First-principles data

With DFT-r2SCAN, we obtain for monoclinic (P21/c) ZrO2 with Ca on 3.12% of the cation sites and Ta on 6.25% of the cation sites (stress-free, one quasi-random Zr29Ta2CaO64 cell) (remark: not checked against measurements) an energy above the polar orthorhombic phase (Pca2_1) of -47.5 meV per formula unit.
With HSE06-D3(BJ)//r2SCAN+rVV10, we obtain for the reaction C2H5* → H* + C2H4(g) (β-hydride elimination; the group's β H atom goes to a surface Ge atom that is two bonds from its site) at the two atoms of one dimer (Ge-C2H5 and Ge-H) on otherwise bare Si(001)-2×1 with a single-atomic-layer Ge termination (2.36 nm² slab cell) (remark: not checked against measurements; a spin crossing wasn't calculated; a state with two lone dangling bonds may have a lower, spin-polarized form; its electronic state is in doubt) an energetic span δE, max(Ej − Ei) with state j after state i, desorption included of 2.10 eV.
Calculations on the reaction Pt(MeCp)* → Pt* + (MeCp)* on Si-terminated PtSi(011) (axes b < a < c) with harmonic transition-state theory on optB88-vdW//rev-vdW-DF2 (remark: the same calculation in rev-vdW-DF2 missed its lab check on barriers; the saddle is mainly another motion than the bond's breaking) yield a log10 kf(200 °C) in s⁻¹ of 6.8, a log10 kf(300 °C) in s⁻¹ of 7.8, a log10 kf(400 °C) in s⁻¹ of 8.6 and a lg(k_rev/s⁻¹) at 300 °C, site-normalised, unit coverages of 11.3.
With ωB97X-D3(BJ), we obtain for gaseous GeH(OH)3⁺ (doublet, cation of: trihydroxygermane) a lowest Hirshfeld spin population among the hydroxide ligands of 0.00 and a highest Hirshfeld spin population ρ_spin on a single OH ligand of 0.50.
With harmonic transition-state theory on r2SCAN+rVV10//rev-vdW-DF2, we obtain for CH4_ads → CH3_ads + H_ads on silicon-terminated NbSi2(10-12) (remark: the same calculation in rev-vdW-DF2 missed its lab check on barriers; the surface itself rearranges) a log10 kf(200 °C) in s⁻¹ of 0.9, a log10 kf(300 °C) in s⁻¹ of 2.4, a log10 kf(400 °C) in s⁻¹ of 3.5, a lg(k_rev/s⁻¹) at 300 °C, site-normalised, unit coverages of -0.1 and a log10 of the reactive uptake coefficient per gas-surface collision at T = 300 °C of -9.0.
With DFT-r2SCAN, we obtain for F at the O position (FO) in A-La2O3 (lowest-energy configuration for each charge state) (remark: not checked against measurements) a P_min (q = +1, EF at VBM), lowest principal value of the elastic dipole tensor Pij (P > 0 for expansion) of 1.8 eV, a middle eigenvalue of the elastic dipole tensor, charge state +1, EF at the valence band maximum (positive for lattice expansion) of 1.9 eV and a largest principal value of the elastic dipole tensor in charge state +1 with the Fermi level at the VBM (positive for lattice expansion) of 1.9 eV.
With DFT (LDA), we obtain for Gd-doped monoclinic Hf0.5Zr0.5O2 (P21/c) with Gd on 6.25% of cation sites and charge-compensating vacancies on 1.56% of O sites (-3% biaxial strain relative to the polar phase's (001) plane, lowest-energy orientation for this phase, one Hf15Zr15Gd2O63 SQS cell) (remark: not checked against measurements) a relative energy (polar Pca2_1 film = 0) of -8.6 meV per formula unit.
With DFT-PBEsol, we obtain for wurtzite AlN with Sc on 16.7% of the cation sites ((0001) film at 0% biaxial strain, one quasi-random Al40Sc8N48 cell) (remark: the same calculation in r2SCAN+rVV10 missed its lab check) an electromechanical coupling coefficient k_t² of 13.9 %.